Calculated properties

1. K3Ce3PaS8 (space group R-3m): HSE calculated band gap 1.75 eV
2. orthorhombic GeOSe (space group #24): r²SCAN number of 4p electrons per selenium atom in filled states 4.3, normalized first moment of the occupied Se 4p projected density of states about the VBM -2.19 eV
3. Mg2PtZn (space group Pmmn): r²SCAN Mg-site Vzz 0.42 ×10²¹ V/m², magnesium electric field gradient (EFG) asymmetry parameter 0.69, modulus of the magnesium nuclear quadrupole coupling e²Qq/h 2.04 MHz, highest NQR transition frequency for Mg 0.569 MHz, Zn-site Vzz 2.15 ×10²¹ V/m², zinc electric field gradient (EFG) asymmetry parameter 0.33
4. ErCr4Al8 (space group I4/mmm): r²SCAN average spin moment per Cr atom including induced moments 2.95 Bohr magnetons
5. monoclinic Tl2CdU2Se6 (space group #12): r2SCAN+rVV10 g(EF) 0.21 per eV per atom
6. BaSr3Pb2 (space group Pmc21): r²SCAN number of 5p electrons per barium atom in filled states 6.0, normalized first moment of the occupied Ba 5p projected density of states about the VBM -14.11 eV, number of 6s electrons per lead atom in filled states 1.8, normalized first moment of the occupied Pb 6s projected density of states about the VBM -7.78 eV, number of 6p electrons per lead atom in filled states 4.4, normalized first moment of the occupied Pb 6p projected density of states about the VBM -0.89 eV
7. cubic Laves phase YbCo2: r²SCAN number of 5d electrons per ytterbium atom in filled states 2.3, centre of gravity of the occupied Yb 5d states with respect to the Fermi energy -2.73 eV, number of 4f electrons per ytterbium atom in filled states 13.6, centre of gravity of the occupied Yb 4f states with respect to the Fermi energy -0.60 eV, number of 3d electrons per cobalt atom in filled states 7.7, centre of gravity of the occupied Co 3d states with respect to the Fermi energy -2.53 eV
8. tetragonal Ba2Ag3Zn4Ga (space group #115): r²SCAN ρλ product along the least favorable axis 35.4 ×10⁻¹⁶ Ω m²
9. tetragonal La2ZrRh4Ge3 (space group #115): r²SCAN g(EF) 0.44 per eV per atom
10. SrZn2F7 (space group Cmmm): HSE calculated band gap 0.00 eV
11. monoclinic RbLa(SO4)2 (space group #13): r²SCAN number of 4p electrons per rubidium atom in filled states 6.0, normalized first moment of the occupied Rb 4p projected density of states about the VBM -7.76 eV, number of 5d electrons per lanthanum atom in filled states 1.1, normalized first moment of the occupied La 5d projected density of states about the VBM -3.69 eV, number of 4f electrons per lanthanum atom in filled states 0.2, normalized first moment of the occupied La 4f projected density of states about the VBM -2.17 eV
12. NiCrO(PO4) (space group C2/c): r2SCAN+U shifted to the HSE06 gap refractive index in the long-wavelength limit 1.87, ε∞ 3.48, refractive index n (λ = 589 nm) 1.90, birefringence in the long-wavelength limit 0.076, 589 nm birefringence 0.089, Abbe value 36